Relaxed structures from a DFT study of a Si dangling bond (backed by three Si) near the interface of HfO2 on Si(001)

They can include metastable forms and reference structures, such as a clean host or a free molecule. Learned potentials proposed many of the starting structures, and made any amorphous part.

A reaction's end (ClH5Hf39O90Si104), relaxed in r2SCAN:
239
Lattice="10.8885 0 0 0 10.8885 0 -0.3885 -0.5417 31.6355" pbc="T T T"
O 1.225 4.293 0.219
O 1.335 9.386 0.197
Si 7.609 8.406 0.404
Si 0.141 10.498 0.391
Si 5.33 10.724 0.431
Si 2.377 3.156 0.511
Si 10.875 5.308 0.617
Si 2.378 8.242 0.728
Si 7.313 3.243 0.767
Si 5.736 5.047 0.754
Si 1.187 1.384 1.628
Si 9.297 9.517 1.694
Si 9.254 4.108 1.825
Si 6.473 1.368 1.859
Si 6.643 6.848 1.915
Si 3.899 9.547 1.9
Si 3.909 4.154 1.954
Si 1.113 6.798 2.019
Si 7.977 0.023 3.109
Si 10.667 2.677 3.084
Si 2.503 0.086 3.152
Si 10.589 8.206 3.22
Si 5.162 2.699 3.294
Si 2.543 5.485 3.311
Si 8.022 5.508 3.274
Si 5.249 8.179 3.252
Si 9.325 1.365 4.515
Si 1.133 4.049 4.527
Si 1.127 9.582 4.516
Si 6.638 9.563 4.54
Si 3.823 1.356 4.635
Si 6.598 4.104 4.563
Si 3.882 6.85 4.64
Si 9.339 6.843 4.653
Si 5.253 0.002 5.922
Si 10.666 0.021 5.912
Si 7.972 2.729 5.898
Si 10.715 5.438 5.929
Si 2.484 8.219 5.922
Si 2.476 2.735 5.955
Si 5.244 5.454 5.954
Si 7.955 8.207 5.952
Si 1.128 1.368 7.296
Si 6.61 1.37 7.285
Si 3.868 4.091 7.308
Si 9.334 4.086 7.269
Si 1.17 6.813 7.302
Si 6.605 6.83 7.296
Si 3.881 9.539 7.279
Si 9.326 9.549 7.308
Si 2.521 0.013 8.623
Si 7.985 5.462 8.618
Si 5.225 8.169 8.647
Si 7.961 0.01 8.672
Si 5.245 2.723 8.656
Si 10.679 2.737 8.652
Si 2.528 5.457 8.683
Si 10.683 8.169 8.659
Si 3.862 1.354 10.01
Si 9.335 1.381 10.017
Si 1.155 4.077 10.034
Si 6.632 4.113 9.977
Si 3.909 6.806 10.04
Si 9.331 6.789 10.023
Si 1.189 9.531 9.99
Si 6.577 9.521 10.02
Si 10.735 0.02 11.339
Si 7.992 2.779 11.348
Si 5.204 -0.008 11.38
Si 2.519 2.708 11.396
Si 5.282 5.425 11.381
Si 10.699 5.44 11.405
Si 7.921 8.118 11.362
Si 2.539 8.179 11.369
Si 6.562 1.45 12.629
Si 9.336 9.518 12.589
Si 3.918 4.057 12.73
Si 1.225 6.792 12.729
Si 1.174 1.349 12.796
Si 9.347 4.083 12.794
Si 6.604 6.752 12.81
Si 3.864 9.509 12.791
Si 7.973 0.07 13.811
Si 10.672 8.166 13.959
Si 5.253 2.714 14.136
Si 2.633 5.436 14.103
Si 5.2 8.105 14.146
Si 2.525 -0.009 14.193
Si -0.143 2.75 14.173
Si 7.98 5.39 14.208
Si 6.674 9.609 15.149
Si 9.228 1.338 15.309
Si 9.462 6.776 15.416
Si 1.109 9.432 15.427
Si 1.305 4.105 15.524
Si 3.953 1.314 15.569
Si 6.585 4.035 15.608
Si 3.914 6.741 15.652
Si 8.103 8.35 16.427
Si 10.318 -0.278 16.553
Si 0.333 5.876 16.727
Si 1.973 7.636 16.668
Si 5.547 -0.009 16.75
Si 7.669 2.304 16.797
Si 2.909 2.972 16.899
Si 5.143 5.211 17.111
O 9.169 9.495 17.194
O 6.622 1.119 17.337
O 6.966 7.65 17.315
O 4.03 4.026 17.582
O 10.592 0.42 18.022
H 8.363 2.851 17.989
O 5.006 9.886 17.957
H 2.149 8.075 18.071
O -0.009 5.412 18.238
O 2.362 2.325 18.3
O 5.746 5.749 18.541
Hf 5.991 7.98 19.04
Hf 9.239 10.206 19.305
O 7.742 8.943 19.399
Hf 1.006 1.374 19.458
O 1.686 10.275 19.529
O 3.923 7.869 19.572
Hf 3.688 9.975 19.691
O 10.584 2.815 19.785
O 8.584 6.119 19.843
O 8.089 0.87 19.878
O 4.33 1.042 19.924
O 5.981 2.99 20.02
Hf 10.125 4.832 19.973
Hf 3.943 3.147 20.191
O 10.138 8.715 20.291
Hf 6.844 4.933 20.442
O 2.494 4.538 20.483
O 5.513 9.712 20.605
O 8.513 3.746 20.653
O 10.498 0.351 20.776
Hf 6.247 0.891 20.753
O 6.535 7.11 20.76
O 2.097 1.947 21.069
O 4.831 5.037 21.052
Hf 3.352 6.597 21.13
Hf 8.411 7.824 21.171
Hf 9.224 1.979 21.376
O 0.363 5.244 21.549
Hf 0.875 9.547 21.465
O 1.538 7.611 21.57
O 2.967 10.039 21.622
O 7.67 9.835 21.872
O 7.317 1.918 22.174
O 4.067 2.851 22.233
Hf 1.68 3.782 22.285
O 4.436 7.649 22.326
O 9.162 6.313 22.415
O 6.922 4.895 22.496
O 5.262 0.434 22.636
O -0.209 2.798 22.556
Hf 3.21 0.83 22.74
Hf 5.739 9.078 22.734
O 10.217 8.695 22.842
O 3.052 5.418 22.921
Hf 0.183 6.729 23.003
O 1.097 -0.264 23.238
Hf 5.029 4.505 23.209
O 7.45 7.924 23.257
O 9.246 0.733 23.376
O 2.059 2.23 23.684
Hf 8.657 9.716 23.72
Hf 7.868 5.971 24.012
Hf 0.227 1.449 24.076
Hf 6.797 1.441 24.072
O 0.892 5.005 24.073
O 1.661 7.702 24.33
O 5.974 3.205 24.433
O 6.732 10.32 24.404
O 3.321 -0.292 24.489
O 5.764 5.966 24.501
O 5.014 8.57 24.746
Hf 2.639 5.973 24.938
O 9.968 6.609 24.855
O 3.706 4.24 25.05
O 8.589 4.367 25.198
Hf 1.687 9.536 25.269
O 5.186 1.265 25.579
O 0.259 2.821 25.553
O 8.047 1.49 25.72
O 8.905 9.548 25.707
O 0.752 0.352 25.769
Hf 10.548 4.766 25.804
O 7.691 6.985 25.852
Hf 4.789 10.231 25.911
Hf 5.718 7.23 26.081
Hf 4.49 2.983 26.318
O 3.694 6.832 26.462
O 1.442 5.652 26.551
Hf 9.446 7.696 26.606
O 0.392 8.632 26.743
Hf 7.859 3.213 26.795
O 3.066 9.461 26.797
O 6.03 4.174 26.912
O 6.269 9.17 27.04
O 2.659 2.622 27.25
Hf 8.05 -0.199 27.299
Hf 0.536 1.768 27.338
O 9.78 3.36 27.414
O 9.928 5.915 27.569
O 9.868 0.443 27.811
O 4.535 0.275 27.952
O 7.117 1.649 27.966
Hf 2.366 6.696 28.091
O 6.181 6.708 28.106
O 8.92 8.862 28.214
O 1.467 0.19 28.547
O 3.749 5.287 28.566
Hf -0.041 9.685 28.69
O 4.793 2.93 28.773
Hf 3.159 9.924 28.845
O 0.771 2.971 28.946
O 7.764 4.226 28.873
Hf 5.754 4.914 28.892
O 1.671 8.447 29.02
Hf 2.679 3.567 29.081
Hf 10.323 4.553 29.128
O 6.978 -0.477 29.193
O 1.353 5.346 29.207
O 4.388 8.381 29.206
Hf 6.376 8.457 29.182
Hf 5.701 1.13 29.278
H 8.008 3.524 29.53
Cl 9.352 2.384 30.417
O 7.453 7.351 30.52
O 10.203 10.167 30.491
O 4.408 -0.066 30.619
O 2.813 2.468 30.75
O 5.282 4.904 30.81
H 6.73 2.342 30.91
O 9.916 5.404 30.88
H 2.641 7.005 31.218
O 6.067 9.042 31.586

A reaction's end (ClH5Hf39O90Si104), relaxed in r2SCAN:
239
Lattice="10.8885 0 0 0 10.8885 0 -0.3885 -0.5417 31.6355" pbc="T T T"
O 6.543 9.675 0.011
H 7.883 5.574 0.072
O 1.362 9.383 0.168
O 1.217 4.15 0.314
Si 7.641 8.453 0.413
Si 0.17 10.491 0.402
Si 5.428 10.815 0.481
Si 2.421 3.064 0.558
Si 0.041 5.229 0.655
Si 2.438 8.27 0.708
Si 5.791 4.98 0.761
Si 7.481 3.244 1.031
Si 1.229 1.334 1.695
Si 9.35 9.501 1.726
Si 6.66 6.85 1.894
Si 3.961 9.574 1.892
Si 6.559 1.36 1.994
Si 3.969 4.098 1.967
Si 9.372 4.135 2.037
Si 1.181 6.79 1.986
Si 8.055 -0.01 3.183
Si 2.557 0.052 3.197
Si 10.761 2.644 3.196
Si 10.652 8.178 3.227
Si 2.601 5.466 3.299
Si 8.04 5.562 3.334
Si 5.282 8.175 3.254
Si 5.215 2.699 3.368
Si 1.174 9.553 4.547
Si 9.383 1.341 4.585
Si 1.219 4.046 4.577
Si 6.644 4.118 4.616
Si 3.923 6.839 4.646
Si 6.681 9.535 4.573
Si 3.867 1.34 4.678
Si 9.391 6.859 4.696
Si 8.016 2.722 5.936
Si 2.527 8.193 5.947
Si 5.3 -0.018 5.951
Si 10.721 -0.007 5.959
Si 2.538 2.726 6.005
Si 10.761 5.428 5.953
Si 5.279 5.459 5.989
Si 8 8.205 5.997
Si 1.176 1.357 7.329
Si 6.649 1.36 7.314
Si 3.919 4.088 7.348
Si 9.379 4.078 7.297
Si 1.208 6.8 7.331
Si 6.647 6.824 7.329
Si 3.921 9.522 7.302
Si 9.367 9.542 7.353
Si 2.563 -0.002 8.648
Si 8.023 5.449 8.643
Si 7.997 0.006 8.703
Si 5.288 2.712 8.687
Si 10.718 2.725 8.677
Si 2.563 5.446 8.712
Si 5.263 8.16 8.674
Si 10.719 8.154 8.689
Si 3.896 1.344 10.032
Si 9.369 1.376 10.042
Si 6.67 4.103 10.003
Si 9.362 6.777 10.048
Si 1.223 9.521 10.012
Si 6.609 9.515 10.044
Si 1.188 4.066 10.058
Si 3.942 6.799 10.063
Si -0.124 0.011 11.357
Si 5.232 -0.017 11.4
Si 2.549 2.695 11.415
Si 8.024 2.77 11.371
Si 5.311 5.415 11.398
Si 10.727 5.428 11.426
Si 7.949 8.107 11.381
Si 2.568 8.169 11.388
Si 6.586 1.444 12.643
Si 9.361 9.51 12.601
Si 3.944 4.048 12.744
Si 1.248 6.784 12.743
Si 1.199 1.339 12.811
Si 9.372 4.076 12.813
Si 6.629 6.743 12.826
Si 3.888 9.501 12.806
Si 7.991 0.059 13.82
Si 10.692 8.158 13.969
Si 5.276 2.706 14.148
Si 2.652 5.426 14.113
Si 2.547 -0.019 14.204
Si -0.123 2.739 14.185
Si 8 5.379 14.222
Si 5.22 8.095 14.157
Si 6.688 9.601 15.156
Si 9.24 1.332 15.313
Si 9.476 6.771 15.421
Si 1.127 9.425 15.436
Si 1.318 4.097 15.529
Si 3.969 1.309 15.574
Si 6.602 4.026 15.621
Si 3.927 6.735 15.657
Si 8.112 8.341 16.432
Si 10.33 -0.284 16.549
Si 0.345 5.871 16.726
Si 1.985 7.628 16.671
Si 5.556 -0.016 16.753
Si 7.682 2.293 16.807
Si 2.917 2.962 16.9
Si 5.145 5.203 17.109
O 9.181 9.487 17.191
O 6.637 1.104 17.34
O 6.974 7.643 17.32
O 4.032 4.02 17.577
O 10.589 0.428 18.012
H 8.381 2.836 17.997
O 4.998 9.878 17.952
H 2.15 8.065 18.075
O -0.008 5.412 18.233
O 2.367 2.311 18.296
O 5.739 5.75 18.537
Hf 5.97 7.981 19.031
Hf 9.232 10.214 19.287
O 7.716 8.969 19.395
Hf 0.995 1.381 19.452
O 1.664 10.273 19.517
O 3.9 7.855 19.557
Hf 3.665 9.967 19.681
O 10.574 2.822 19.774
O 8.566 6.132 19.82
O 8.085 0.875 19.867
O 4.333 1.025 19.926
O 5.974 2.992 19.997
Hf 10.102 4.838 19.96
Hf 3.95 3.133 20.195
O 10.115 8.719 20.271
Hf 6.821 4.929 20.425
O 2.483 4.521 20.473
O 8.496 3.754 20.645
O 5.476 9.681 20.597
O 6.515 7.112 20.745
O 10.486 0.356 20.763
Hf 6.248 0.839 20.76
O 4.813 5.028 21.042
O 2.091 1.94 21.062
Hf 3.327 6.577 21.111
Hf 8.387 7.826 21.145
Hf 9.201 1.984 21.367
O 0.349 5.256 21.521
Hf 0.853 9.552 21.451
O 1.514 7.618 21.554
O 2.94 10.041 21.612
O 7.592 9.893 21.869
O 7.29 1.917 22.16
O 4.08 2.83 22.234
Hf 1.654 3.782 22.266
O 4.4 7.637 22.304
O 9.131 6.32 22.383
O -0.23 2.809 22.541
O 6.897 4.914 22.475
O 5.24 0.413 22.628
Hf 3.199 0.836 22.725
Hf 5.684 9.067 22.735
O 10.165 8.71 22.811
O 3.042 5.394 22.912
Hf 0.153 6.741 22.974
O 1.058 -0.286 23.245
Hf 5.025 4.49 23.216
O 7.419 7.95 23.229
O 9.236 0.738 23.33
O 2.035 2.225 23.659
Hf 8.614 9.742 23.68
O 0.863 5.016 24.026
Hf 7.825 5.995 23.987
Hf 0.202 1.452 24.064
Hf 6.763 1.474 24.067
O 1.63 7.695 24.316
O 6.052 3.261 24.432
O 3.283 -0.297 24.465
O 5.712 5.983 24.48
O 6.669 10.341 24.452
O 4.961 8.554 24.726
O 9.926 6.637 24.805
Hf 2.627 5.959 24.916
O 3.665 4.197 25.07
O 8.552 4.408 25.158
Hf 1.632 9.545 25.224
O 5.082 1.324 25.508
O 0.25 2.837 25.514
O 8.044 1.512 25.671
Hf 10.511 4.773 25.728
O 8.875 9.58 25.662
O 0.708 0.371 25.772
O 7.64 6.993 25.84
Hf 4.787 10.253 25.848
Hf 5.664 7.225 26.092
Hf 4.362 2.956 26.408
O 1.406 5.617 26.497
O 3.653 6.787 26.474
Hf 9.405 7.739 26.544
O 0.342 8.677 26.705
O 3.047 9.417 26.734
Hf 7.754 3.301 26.764
O 5.89 4.211 26.885
O 6.212 9.155 27.005
Hf 7.997 -0.135 27.213
Hf 0.453 1.801 27.334
O 2.478 2.67 27.323
O 9.738 3.338 27.315
O 9.911 5.957 27.47
O 9.79 0.464 27.841
O 7.006 1.687 27.832
O 4.454 0.304 27.875
Hf 2.285 6.617 28.073
O 6.068 6.73 28.137
O 8.883 8.857 28.184
O 1.404 0.189 28.521
O 4.693 2.932 28.716
O 7.813 4.362 28.662
O 3.65 5.282 28.69
Hf -0.106 9.692 28.678
Hf 3.089 9.893 28.699
Hf 5.819 4.868 28.874
Hf 10.066 4.582 28.974
O 1.63 8.416 28.959
O 6.948 -0.436 29.072
O 0.502 2.936 29.072
Hf 2.488 3.589 29.144
O 1.181 5.314 29.128
Hf 6.394 8.498 29.147
Hf 5.631 1.153 29.221
O 4.431 8.567 29.328
O 7.497 7.439 30.518
O 10.209 10.212 30.514
O 4.567 0.132 30.728
Cl 7.703 2.078 30.703
O 2.757 2.424 30.744
O 5.311 4.72 30.805
O 9.914 5.144 30.876
H 8.048 5.229 31.249
H 2.694 7.036 31.192

A reaction's end (ClH5Hf39O90Si104), relaxed in r2SCAN:
239
Lattice="10.8885 0 0 0 10.8885 0 -0.3885 -0.5417 31.6355" pbc="T T T"
O 6.468 9.621 0
O 1.225 9.405 0.065
O 1.202 4.287 0.267
Si 7.604 8.435 0.428
Si 5.328 10.756 0.434
Si 2.375 3.178 0.543
Si 0.132 10.558 0.479
Si 10.844 5.304 0.618
Si 5.745 5.077 0.736
Si 2.304 8.296 0.667
Si 7.304 3.267 0.757
Si 1.196 1.422 1.688
Si 9.278 9.548 1.727
Si 9.229 4.124 1.845
Si 6.46 1.403 1.864
Si 6.627 6.875 1.924
Si 3.849 9.578 1.859
Si 3.912 4.202 1.955
Si 1.08 6.837 1.987
Si 7.955 0.064 3.125
Si 10.642 2.706 3.113
Si 2.5 0.099 3.18
Si 5.205 8.209 3.229
Si 10.583 8.232 3.231
Si 5.155 2.739 3.297
Si 2.523 5.531 3.29
Si 8.003 5.535 3.285
Si 9.308 1.389 4.538
Si 1.123 4.09 4.524
Si 1.116 9.602 4.535
Si 6.604 9.588 4.529
Si 3.821 1.392 4.641
Si 6.585 4.132 4.577
Si 3.861 6.88 4.638
Si 9.322 6.87 4.658
Si 5.24 0.03 5.927
Si 10.651 0.043 5.925
Si 7.957 2.757 5.913
Si 10.702 5.468 5.933
Si 2.473 8.241 5.936
Si 7.929 8.235 5.946
Si 2.462 2.768 5.953
Si 5.225 5.483 5.955
Si 1.118 1.396 7.298
Si 6.598 1.393 7.295
Si 3.855 4.116 7.311
Si 9.324 4.113 7.276
Si 1.157 6.835 7.311
Si 6.59 6.855 7.297
Si 3.871 9.565 7.286
Si 9.306 9.568 7.311
Si 2.51 0.039 8.626
Si 7.972 5.487 8.621
Si 7.948 0.032 8.679
Si 5.231 2.747 8.66
Si 10.669 2.761 8.656
Si 2.516 5.478 8.689
Si 5.215 8.192 8.651
Si 10.666 8.19 8.662
Si 3.852 1.375 10.015
Si 9.327 1.401 10.02
Si 1.146 4.096 10.04
Si 6.623 4.133 9.979
Si 3.9 6.827 10.043
Si 9.319 6.808 10.028
Si 6.568 9.541 10.026
Si 1.177 9.552 9.99
Si 10.726 0.039 11.342
Si 7.983 2.798 11.349
Si 5.194 0.011 11.384
Si 2.51 2.726 11.402
Si 5.273 5.445 11.383
Si 10.69 5.458 11.409
Si 7.912 8.137 11.368
Si 2.528 8.198 11.369
Si 6.557 1.467 12.63
Si 9.331 9.534 12.593
Si 3.913 4.073 12.732
Si 1.218 6.807 12.731
Si 1.166 1.364 12.799
Si 9.339 4.098 12.797
Si 6.597 6.768 12.814
Si 3.856 9.524 12.792
Si 7.967 0.086 13.814
Si 10.665 8.179 13.962
Si 5.248 2.729 14.136
Si 2.628 5.451 14.106
Si 5.192 8.12 14.149
Si 2.518 0.005 14.195
Si -0.15 2.764 14.177
Si 7.974 5.404 14.21
Si 6.67 9.621 15.149
Si 9.224 1.35 15.314
Si 9.458 6.786 15.418
Si 1.105 9.442 15.429
Si 1.303 4.116 15.524
Si 3.95 1.325 15.566
Si 6.582 4.045 15.609
Si 3.91 6.752 15.656
Si 8.096 8.36 16.427
Si 10.313 -0.271 16.554
Si 0.331 5.885 16.728
Si 1.969 7.647 16.671
Si 5.543 0.001 16.75
Si 7.664 2.314 16.801
Si 2.908 2.979 16.898
Si 5.142 5.219 17.113
O 9.164 9.502 17.192
O 6.616 1.131 17.338
O 6.958 7.661 17.313
O 4.029 4.033 17.581
O 10.595 0.418 18.023
H 8.357 2.862 17.994
O 5.001 9.894 17.952
H 2.146 8.085 18.074
O -0.007 5.412 18.236
O 2.368 2.321 18.296
O 5.753 5.75 18.54
Hf 6 7.976 19.053
Hf 9.25 10.195 19.309
O 7.757 8.93 19.404
Hf 1.016 1.365 19.457
O 1.693 10.265 19.523
O 3.93 7.861 19.572
Hf 3.696 9.967 19.688
O 10.592 2.805 19.783
O 8.589 6.109 19.843
O 8.099 0.857 19.881
O 4.335 1.034 19.935
O 5.992 2.98 20.017
Hf 10.13 4.822 19.971
Hf 3.953 3.142 20.185
O 10.151 8.702 20.288
Hf 6.854 4.924 20.442
O 2.501 4.527 20.481
O 5.526 9.7 20.597
O 8.522 3.735 20.654
O 10.511 0.34 20.78
Hf 6.257 0.886 20.76
O 6.546 7.103 20.769
O 4.839 5.027 21.045
O 2.106 1.938 21.062
Hf 3.361 6.584 21.131
Hf 8.425 7.814 21.18
Hf 9.234 1.968 21.379
O 0.37 5.231 21.543
Hf 0.884 9.53 21.462
O 1.545 7.598 21.573
O 2.973 10.027 21.616
O 7.681 9.813 21.881
O 7.338 1.902 22.182
O 4.08 2.838 22.221
Hf 1.688 3.769 22.283
O 4.44 7.643 22.325
O 9.168 6.293 22.417
O 6.927 4.885 22.491
O 5.283 0.42 22.628
O -0.198 2.779 22.56
Hf 3.24 0.824 22.719
Hf 5.751 9.063 22.737
O 10.216 8.678 22.836
O 3.062 5.401 22.918
Hf 0.189 6.713 23.003
Hf 5.038 4.483 23.21
O 1.112 -0.302 23.252
O 7.46 7.907 23.271
O 9.259 0.71 23.387
O 2.077 2.203 23.666
Hf 8.664 9.696 23.732
Hf 7.869 5.943 24.014
Hf 0.246 1.424 24.075
Hf 6.838 1.439 24.099
O 0.898 4.99 24.057
O 1.667 7.687 24.338
O 5.995 3.192 24.409
O 6.728 10.308 24.41
O 3.359 -0.305 24.47
O 5.762 5.945 24.502
O 5.026 8.543 24.751
Hf 2.651 5.95 24.937
O 9.977 6.598 24.855
O 3.699 4.202 25.049
O 8.595 4.349 25.199
Hf 1.737 9.538 25.23
O 0.32 2.8 25.533
O 5.197 1.266 25.578
O 8.066 1.454 25.747
O 8.903 9.514 25.72
O 0.772 0.325 25.772
Hf 10.56 4.728 25.788
O 7.686 6.943 25.864
Hf 4.842 10.22 25.898
Hf 5.707 7.197 26.094
Hf 4.462 2.956 26.343
O 1.453 5.604 26.533
O 3.695 6.796 26.47
Hf 9.423 7.643 26.6
O 0.388 8.647 26.75
O 3.107 9.455 26.778
Hf 7.85 3.246 26.854
O 5.984 4.157 26.889
O 6.3 9.15 27.041
Hf 8.082 -0.19 27.297
Hf 0.561 1.761 27.336
O 2.629 2.595 27.286
O 9.822 3.278 27.354
O 9.939 5.872 27.534
O 9.909 0.388 27.848
O 4.579 0.262 27.943
O 7.14 1.641 27.968
Hf 2.363 6.585 28.113
O 6.167 6.7 28.118
O 8.989 8.807 28.248
O 1.49 0.135 28.555
O 3.752 5.241 28.612
Hf 0.047 9.58 28.576
O 7.858 4.31 28.707
O 4.803 2.904 28.786
Hf 3.215 9.902 28.815
Hf 5.904 4.854 28.887
O 0.707 2.915 28.993
O 1.725 8.394 29
Hf 2.63 3.557 29.111
Hf 10.131 4.456 29.097
O 7.032 -0.486 29.192
O 1.281 5.28 29.18
Hf 6.42 8.445 29.17
Hf 5.731 1.137 29.281
O 4.451 8.418 29.276
H 9.829 0.432 30.409
O 10.187 -0.505 30.531
Cl 9.296 2.241 30.5
O 4.432 -0.028 30.622
O 7.488 7.388 30.553
O 2.796 2.471 30.784
O 5.34 4.925 30.798
H 6.711 2.395 30.902
O 9.854 5.328 30.871
H 2.579 7.054 31.173

A reaction's end (ClH5Hf39O90Si104), relaxed in r2SCAN:
239
Lattice="10.8885 0 0 0 10.8885 0 -0.3885 -0.5417 31.6355" pbc="T T T"
O 6.614 9.691 0.018
H 9.37 1.255 0.179
O 1.46 9.375 0.152
O 1.199 4.158 0.29
Si 7.703 8.449 0.401
Si 0.25 10.451 0.413
Si 5.503 10.832 0.507
Si 2.413 3.08 0.556
Si -0.007 5.214 0.636
Si 2.51 8.247 0.708
Si 5.852 5.038 0.765
H 9.429 1.397 0.91
Si 7.487 3.293 1.021
Si 1.283 1.317 1.706
Si 9.415 9.476 1.735
Si 4.003 4.118 1.932
Si 1.196 6.775 1.946
Si 6.74 6.863 1.912
Si 4.025 9.568 1.893
Si 6.622 1.38 2.003
Si 9.39 4.118 2.061
Si 2.616 0.042 3.2
Si 8.11 -0.015 3.184
Si 10.801 2.627 3.204
Si 10.7 8.156 3.23
Si 5.245 2.713 3.349
Si 2.623 5.466 3.274
Si 5.338 8.178 3.26
Si 8.083 5.558 3.359
Si 1.217 9.547 4.543
Si 9.424 1.331 4.596
Si 1.256 4.045 4.572
Si 6.667 4.118 4.62
Si 3.954 6.835 4.629
Si 6.727 9.54 4.578
Si 3.913 1.344 4.674
Si 9.439 6.853 4.712
Si 8.045 2.718 5.934
Si 2.566 8.189 5.943
Si 5.34 -0.014 5.953
Si 10.762 -0.018 5.962
Si 2.573 2.723 6
Si 10.802 5.418 5.962
Si 5.302 5.459 5.987
Si 8.04 8.204 6.001
Si 1.209 1.354 7.328
Si 6.683 1.359 7.319
Si 3.946 4.085 7.349
Si 9.409 4.073 7.298
Si 1.246 6.798 7.333
Si 6.674 6.824 7.325
Si 3.954 9.522 7.298
Si 9.402 9.539 7.358
Si 2.593 -0.006 8.647
Si 8.049 5.445 8.64
Si 8.028 0.002 8.707
Si 5.315 2.71 8.688
Si 10.745 2.719 8.677
Si 2.592 5.442 8.716
Si 10.751 8.148 8.691
Si 5.291 8.159 8.673
Si 3.921 1.341 10.032
Si 9.396 1.374 10.045
Si 6.695 4.101 10.003
Si 9.387 6.774 10.046
Si 1.25 9.52 10.012
Si 6.635 9.513 10.045
Si 1.211 4.064 10.059
Si 3.969 6.797 10.064
Si -0.101 0.006 11.358
Si 5.254 -0.021 11.402
Si 2.57 2.691 11.415
Si 8.045 2.766 11.372
Si 5.334 5.411 11.399
Si 10.747 5.423 11.427
Si 7.971 8.102 11.381
Si 2.59 8.165 11.389
Si 6.604 1.442 12.645
Si 9.38 9.508 12.601
Si 3.963 4.046 12.744
Si 1.266 6.782 12.743
Si 1.218 1.337 12.812
Si 9.389 4.073 12.815
Si 6.648 6.74 12.827
Si 3.907 9.498 12.807
Si 8.005 0.053 13.82
Si 10.707 8.155 13.97
Si 2.665 5.421 14.113
Si 2.562 -0.022 14.206
Si -0.109 2.734 14.185
Si 5.29 2.703 14.15
Si 8.014 5.374 14.225
Si 5.235 8.09 14.156
Si 6.698 9.599 15.158
Si 9.251 1.33 15.312
Si 9.486 6.77 15.421
Si 1.139 9.425 15.437
Si 1.327 4.096 15.53
Si 3.978 1.309 15.576
Si 6.612 4.024 15.626
Si 3.938 6.732 15.655
Si 8.118 8.337 16.435
Si 10.338 10.603 16.549
Si 0.353 5.87 16.726
Si 1.995 7.625 16.67
Si 5.561 -0.019 16.754
Si 7.691 2.288 16.808
Si 2.92 2.96 16.902
Si 5.148 5.2 17.11
O 9.19 9.483 17.192
O 6.647 1.098 17.34
O 6.982 7.642 17.326
O 4.033 4.021 17.576
O 10.588 0.432 18.011
H 8.392 2.829 17.998
O 4.997 9.876 17.953
H 2.161 8.063 18.073
O -0.008 5.414 18.233
O 2.364 2.311 18.297
O 5.736 5.753 18.538
Hf 5.961 7.983 19.029
Hf 9.227 10.218 19.282
O 7.704 8.979 19.397
Hf 0.988 1.386 19.453
O 1.653 10.274 19.517
O 3.888 7.851 19.56
Hf 3.652 9.965 19.68
O 10.566 2.826 19.774
O 8.558 6.141 19.82
O 8.078 0.877 19.862
O 4.327 1.021 19.927
O 5.963 3 19.989
Hf 10.092 4.844 19.956
Hf 3.944 3.131 20.207
O 10.104 8.722 20.269
Hf 6.806 4.933 20.424
O 2.47 4.517 20.481
O 8.485 3.761 20.641
O 5.46 9.673 20.598
O 6.503 7.116 20.744
O 10.477 0.36 20.76
Hf 6.242 0.822 20.757
O 4.798 5.027 21.049
O 2.086 1.941 21.065
Hf 3.312 6.574 21.116
Hf 8.375 7.829 21.142
Hf 9.186 1.988 21.361
Hf 0.839 9.553 21.449
O 0.331 5.263 21.522
O 1.499 7.62 21.562
O 2.927 10.045 21.612
O 7.562 9.912 21.874
O 7.271 1.922 22.147
O 4.086 2.82 22.246
Hf 1.631 3.786 22.268
O 4.383 7.636 22.305
O 9.11 6.328 22.386
O -0.248 2.812 22.538
O 6.878 4.929 22.474
O 5.225 0.406 22.627
Hf 3.185 0.84 22.726
Hf 5.661 9.069 22.736
O 10.141 8.715 22.809
O 3.028 5.385 22.922
Hf 0.133 6.743 22.982
O 1.035 -0.291 23.245
Hf 5.017 4.484 23.231
O 7.398 7.964 23.229
O 9.218 0.743 23.319
O 2.013 2.227 23.658
Hf 8.593 9.75 23.679
O 0.835 5.015 24.028
Hf 7.795 6.01 23.984
Hf 0.181 1.453 24.062
Hf 6.737 1.482 24.05
O 1.61 7.682 24.326
O 6.111 3.29 24.439
O 3.252 -0.297 24.461
O 5.671 5.995 24.481
O 6.641 10.35 24.47
O 4.931 8.563 24.725
O 9.897 6.647 24.807
Hf 2.604 5.935 24.926
O 3.647 4.17 25.079
O 8.529 4.426 25.137
Hf 1.602 9.541 25.213
O 5.032 1.354 25.463
O 0.211 2.835 25.513
O 8.023 1.512 25.652
Hf 10.473 4.771 25.732
O 8.849 9.586 25.66
O 0.671 0.368 25.77
O 7.596 6.996 25.846
Hf 4.771 10.276 25.829
Hf 5.619 7.238 26.098
Hf 4.295 2.932 26.45
O 1.375 5.581 26.502
O 3.614 6.769 26.492
Hf 9.363 7.74 26.542
Hf 7.676 3.325 26.706
O 0.309 8.672 26.705
O 3.032 9.401 26.707
O 5.806 4.225 26.874
O 6.183 9.184 27.007
Hf 7.951 -0.112 27.191
Hf 0.39 1.805 27.334
O 2.408 2.682 27.341
O 9.669 3.338 27.301
O 9.876 5.964 27.467
O 4.39 0.35 27.849
O 6.932 1.709 27.783
O 9.743 0.463 27.851
Hf 2.21 6.594 28.08
O 6.002 6.77 28.147
O 8.837 8.855 28.185
O 1.366 0.186 28.504
O 7.757 4.411 28.578
Hf 3.048 9.883 28.648
O 4.634 2.96 28.731
Hf -0.142 9.687 28.66
O 3.577 5.296 28.754
Hf 5.77 4.897 28.858
O 1.612 8.405 28.942
Hf 9.961 4.578 28.976
O 6.933 -0.394 29.068
O 0.421 2.935 29.075
Hf 5.581 1.172 29.213
Hf 2.401 3.595 29.162
O 1.087 5.319 29.155
Hf 6.406 8.528 29.158
O 4.451 8.682 29.373
O 7.511 7.422 30.506
O 10.252 10.147 30.525
Cl 7.555 2.32 30.599
O 2.72 2.413 30.731
O 4.651 0.217 30.8
O 5.437 4.816 30.815
O 9.727 5.051 30.903
H 2.777 7.007 31.2
